Calculated properties

## gaseous AlCl(NH2)⁻, singlet, anion of: amidochloroaluminium
ωB97X-D3(BJ) results
E_ZPE: 0.699 eV
lowest harmonic vibrational frequency: 196 cm^-1
maximum harmonic wavenumber ν̃_max: 3665 cm^-1

## gaseous InCl3, name: indium trichloride
ωB97X-D3(BJ) results
E_ZPE: 0.092 eV